{"formula": "PuOF", "sg": "P4/nmm", "xc": "r²SCAN", "energy above the convex hull [meV per atom]": 0.0, "cohesive energy Ec [eV atom⁻¹]": 6.15, "ρ [g/cc]": 10.25, "formation energy E_f calculated with spin–orbit coupling (SOC) [eV atom⁻¹]": -3.803, "lab value": "PuOF (tetragonal): density 9.76 g/cm³ (293 K)"}
{"formula": "BiNiO3", "sg": "R3", "xc": "r2SCAN+U and HSE06", "wavenumber of the highest-lying longitudinal polar phonon [cm^-1]": 567}
{"formula": "SrAl2Si2", "sg": "P-3m1", "case": "holes in the valence band", "xc": "HSE06 + spin-orbit coupling", "Seebeck coefficient at room temperature and a carrier concentration of 1e+18 cm⁻³ [μV/K]": -47, "Seebeck coefficient at room temperature and a carrier concentration of 1e+19 cm⁻³ [μV/K]": -39, "Seebeck coefficient at room temperature and a carrier concentration of 1e+20 cm⁻³ [μV/K]": 43, "Seebeck coefficient at room temperature and a carrier concentration of 1e+21 cm⁻³ [μV/K]": 29}
{"formula": "WMo2Te2Se4", "sg": "P3m1", "xc": "r2SCAN+rVV10 and r2SCAN", "average longitudinal optical (LO) phonon energy [meV]": 31}
{"formula": "AsSeS", "sg": "P21", "xc": "r2SCAN and r2SCAN+rVV10", "static k value": 8}
{"formula": "GaRhS3", "sg": "Pnma", "xc": "r²SCAN", "phonon cutoff frequency [cm^-1]": 417, "ωLO,max at Γ [cm^-1]": 417, "arithmetic mean of the phonon frequencies [cm^-1]": 249, "ΘD from the first moment of the phonon DOS [K]": 478, "width of the widest forbidden frequency range between phonon bands [cm^-1]": 16, "phonon zero-point energy EZP [meV per atom]": 46.3}
{"formula": "RbAuCl4", "sg": "C2/c", "case": "holes in the valence band", "xc": "r2SCAN + spin-orbit coupling", "remark": "The holes are so heavy that they may hop rather than move in bands, which the calculation assumes", "maximum power factor per unit relaxation time (PF/τ) at room temperature [×10¹⁰ W/(m K² s)]": 10, "maximum power factor per unit relaxation time (PF/τ) at 600 K [×10¹⁰ W/(m K² s)]": 14, "maximum power factor per unit relaxation time (PF/τ) at 900 K [×10¹⁰ W/(m K² s)]": 14}
{"formula": "RbH2PO2", "sg": "Pnma", "case": "holes", "xc": "HSE06 + spin-orbit coupling", "remark": "The holes are so heavy that they may hop rather than move in bands, which the calculation assumes", "Seebeck coefficient at room temperature and a carrier concentration of 1e+18 cm⁻³ [μV/K]": 776, "Seebeck coefficient at room temperature and a carrier concentration of 1e+19 cm⁻³ [μV/K]": 578, "Seebeck coefficient at room temperature and a carrier concentration of 1e+20 cm⁻³ [μV/K]": 379, "Seebeck coefficient at room temperature and a carrier concentration of 1e+21 cm⁻³ [μV/K]": 178}
{"formula": "Ti8GeSi7", "sg": "P-1", "case": "Ge 3d core level, reference: germanium, in space group 227", "xc": "r²SCAN", "XPS binding energy referenced to EF [eV]": 28.70, "XPS chemical shift [eV]": -0.66, "core-level shift in the initial-state approximation [eV]": -0.43, "final-state relaxation component of ΔBE [eV]": -0.23}
{"formula": "Li7VN4", "sg": "P42/nmc", "case": "at 600 K", "xc": "r²SCAN", "phonon frequency at 50% of cumulative κ_lat (grain size 100 nm) [cm^-1]": 146, "phonon frequency at 90% of cumulative κ_lat (grain size 100 nm) [cm^-1]": 471}
{"formula": "Mg3WN4", "sg": "Pmn21", "xc": "r²SCAN", "RMS atomic displacement (N, a axis, 298 K) [Å]": 0.072, "u_rms(N) along b at 298 K [Å]": 0.072, "rms displacement of N along c at 298 K [Å]": 0.079}
{"formula": "HgBeS2", "sg": "Pna21", "xc": "r²SCAN", "ΔHf [eV atom⁻¹]": -0.7}
{"formula": "spinel ZnIn2O4", "sg": "Fd-3m", "xc": "r²SCAN", "volume [A^3/atom]": 13}
{"formula": "Cs2NaScP2", "sg": "Ibam", "xc": "r2SCAN+rVV10", "vibrational Helmholtz energy A_vib at 50 K [meV per atom]": 27, "vibrational Helmholtz energy A_vib at 100 K [meV per atom]": 21, "vibrational Helmholtz energy A_vib at 200 K [meV per atom]": -3, "vibrational Helmholtz energy A_vib at 298 K [meV per atom]": -38, "vibrational Helmholtz energy A_vib at 600 K [meV per atom]": -189, "vibrational Helmholtz energy A_vib at 1000 K [meV per atom]": -448}
{"formula": "BeGaAlSe4", "sg": "I-4", "xc": "r²SCAN", "phonon cutoff frequency [cm^-1]": 501, "ωLO,max at Γ [cm^-1]": 499, "arithmetic mean of the phonon frequencies [cm^-1]": 223, "ΘD from the first moment of the phonon DOS [K]": 427, "width of the widest forbidden frequency range between phonon bands [cm^-1]": 71, "phonon zero-point energy EZP [meV per atom]": 41.4}
{"formula": "Cu2InAlSe4", "sg": "I-4", "case": "at 300 K", "xc": "r²SCAN", "median mean free path of heat-carrying phonons [nm]": 160, "median phonon group velocity (heat-carrying modes) [km/s]": 2.2, "median relaxation time τ of the heat carriers [ps]": 69}